Simulation summary

| crystal | system | theory | remark | result |
|---|---|---|---|---|
| clean Ta(110) single-crystal surface | ordered monolayer of the thiol C12H26S (R-SH → RS* + ½ H2, R = dodecyl), 5.21 molecules per nm², 2 per cell | r²SCAN+rVV10 on rev-vdW-DF2 geometries | this kind of calculation missed its lab check; such changes were mostly too negative | work function change upon coating -2.57 eV |
| the gas-phase reaction [B(SiMe3)3]2 → 2 B(SiMe3)3 | - | PBE0-D3(BJ) | not checked against measurements; a species has a lower, rearranged form; the dimer is a loose pair | enthalpy change of dissociation at 298 K 65.1 kJ mol⁻¹; ΔrS(298 K, 1 bar) 235 J/(mol K) |
| Si(111) with a monolayer of H (one on each outermost Si atom) | etch step (*Si)Si(OH)3 + H2O(g) + NH3(g) → *SiH + NH3(g) + Si(OH)4(g) (H2O breaking the last Si-Si back bond, with NH3 as the proton's relay; once the site has reacted with 2 H2O), 1.15 nm² cell | r²SCAN+rVV10 | not checked against measurements; may include the relief of strain in an etched pit | reaction energy from separated reactants to separated products -1.39 eV; reaction energy before product desorption (relative to isolated reactants) -2.00 eV; total desorption energy of the two gaseous products 0.61 eV |
| amorphous In-Ga-Zn oxide (In:Ga:Zn = 1:3:2) | Ga atom (neighbours O at 1.86, 1.86 and 1.89 Å; nearest metal Ga at 3.08 Å; 1.73 Å from the defect) with the most spin in its sphere at an O vacancy (charge +1; the missing O was bonded to 1 In, 1 Ga and 1 Zn; nearest metals Ga at 1.7 Å, Zn at 2.0 Å, In at 2.5 Å, Ga at 3.1 Å and In at 3.5 Å) | HSE06 on r²SCAN geometries | not checked against measurements; a learned potential made the glass; this method's Ga and In couplings were 30 to 70% too small in two measured radicals; the isotropic part lacks core polarization; this form is never the stable one in HSE06 | Ga-69 isotropic HFCC 1533 MHz; gallium-69 principal hyperfine value of least magnitude 1469 MHz; ⁶⁹Ga hyperfine tensor eigenvalue of second-largest magnitude 1471 MHz; largest-magnitude principal value of the ⁶⁹Ga hyperfine tensor 1659 MHz |
| gas-phase reaction PtF5 → PtF4 + F | - | rev-vdW-DF2//PBE0-D3(BJ) | not checked against measurements; spin-orbit coupling is treated only roughly | heat of reaction, ΔH, at 298 K 176.5 kJ mol⁻¹ |
| non-crystalline Si2N2O | reaction Si-O + HBr → Si-Br + H-O of one molecule with one Si-O bond, at one 1.62 Å bond picked for a low transition state, with the attacked Si bonded to 2 O and 2 N, and the leaving O to 2 Si at an angle of 120° to the bond | PBE0-D3(BJ) on r²SCAN+rVV10 geometries | a learned potential made the glass; the attacked bond doesn't fully break; a higher saddle may lie on the way | computed E_g (Γ point, TS) 4.95 eV |
| first intermediate in the aqueous cleavage of the Si-C bond of Si(OH)3-CH2SiH3 (a cluster model of SiC or SiCO) by HF | 3 further explicit waters, etchant at 1 mol/L, dissociative path; at this point: with the bond whole | B3LYP-D4/C-PCM | - | interatomic distance r(Si-C) for the bond to the departing group 2.081 Å |
| H_i defect in amorphous In-Ga-Zn oxide, cation ratio In:Ga:Zn = 4:2:3 | 168-atom sample no. 5 | DD-PBE0 | a learned potential made the glass; not checked against measurements | thermodynamic transition level (+1/-1) below E_C (most favorable site per charge state, only hydride configurations at q = -1) -0.76 eV; energy separation E_C − E_T for the +1/-1 transition between the lowest-energy sites of the two charge states -0.52 eV |